CaMg9Si10As20 (space group I-4) by the study of doping limits (r2SCAN, against HSE06's band edges) → p-type doping limit above the valence-band top 0.67 eV, n-type doping limit below the conduction-band bottom 0.61 eV, lower doping limit 0.61 eV